Crystal	System	Functional	Remark	Result
clean β-Mo2N(001)	ordered monolayer of the carboxylic acid C7H6O2 (R-COOH → RCOO* + ½ H2, R = phenyl), 3.69 molecules per nm², 2 per cell	rev-vdW-DF2	r2SCAN+rVV10's magnetism here may be an artefact	mean number of bonds to the surface 2 per molecule; mean bond length from the molecule's O to the surface's Mo 2.10 Å
unpassivated (110) face of rutile-structured SnO2	ordered monolayer of the phosphonic acid C7H9O3P (R-PO(OH)2 → RPO3H* + H*, R = benzyl, H* on a surface anion), 4.66 molecules per nm², 2 per cell	rev-vdW-DF2	sensitive to the slab's thickness; not every molecule is bonded to the surface; a proton has passed between the heads, so the equation gives their average form	mean number of bonds to the surface 1 per molecule; mean bond length from the molecule's O to the surface's Sn 2.08 Å
unmodified palladium (111)	ordered monolayer of the phosphonic acid C6H7O3P (R-PO(OH)2 → RPO3H* + ½ H2, R = phenyl), 3.81 molecules per nm², 2 per cell	rev-vdW-DF2	r2SCAN+rVV10's magnetism here may be an artefact	mean number of bonds to the surface 2 per molecule; mean bond length from the molecule's O to the surface's Pd 2.13 Å
unmodified ruthenium (0001)	ordered monolayer of the sulfonic acid C6H6O3S (R-SO3H → RSO3* + ½ H2, R = phenyl), 3.17 molecules per nm², 1 per cell	rev-vdW-DF2	-	mean number of bonds to the surface 3 per molecule; mean bond length from the molecule's O to the surface's Ru 2.21 Å
unmodified niobium (110)	ordered monolayer of the thiol C6H6S (R-SH → RS* + ½ H2, R = phenyl), 3.72 molecules per nm², 2 per cell	rev-vdW-DF2	a ring has leant over, and binds through its carbons	mean number of bonds to the surface 9 per molecule; mean bond length from the molecule's C to the surface's Nb 2.50 Å; mean bond length from the molecule's S to the surface's Nb 2.58 Å
clean TiC(100)	ordered monolayer of the carboxylic acid C7H6O2 (R-COOH → RCOO* + ½ H2, R = phenyl), 4.29 molecules per nm², 2 per cell	rev-vdW-DF2	-	mean number of bonds to the surface 2 per molecule; mean bond length from the molecule's O to the surface's Ti 2.05 Å
clean MgO(100)	ordered monolayer of the thiol C6H6S (R-SH → RS* + H*, R = phenyl, H* on a surface anion), 3.79 molecules per nm², 2 per cell	rev-vdW-DF2	protons moved, so the layer isn't quite the equation's product	mean number of bonds to the surface 1 per molecule; mean bond length from the molecule's S to the surface's Mg 2.71 Å
bare Ta(110)	ordered monolayer of the phosphonic acid C8H19O3P (R-PO(OH)2 → RPO3H* + ½ H2, R = octyl), 3.72 molecules per nm², 2 per cell	rev-vdW-DF2	-	mean number of bonds to the surface 3 per molecule
unmodified molybdenum (110)	ordered monolayer of C6H6O (R-OH → RO* + ½ H2, R = phenyl), 4.09 molecules per nm², 2 per cell	rev-vdW-DF2	a ring has leant over, and binds through its carbons	mean number of bonds to the surface 6.5 per molecule; mean bond length from the molecule's O to the surface's Mo 2.21 Å; mean bond length from the molecule's C to the surface's Mo 2.45 Å
unmodified copper (100)	ordered monolayer of the alkyne C8H6 (R-C≡CH → RCC* + ½ H2, R = phenyl), 5.26 molecules per nm², 2 per cell	rev-vdW-DF2	-	mean number of bonds to the surface 5 per molecule; mean bond length from the molecule's C to the surface's Cu 2.08 Å